When benzotriazole adsorbed on bare Rh(111) (molecular adsorption, coverage 1.01 nm⁻²) is calculated with vdW-DF2, the shortest bond from adsorbate N to surface Rh is 2.15 Å.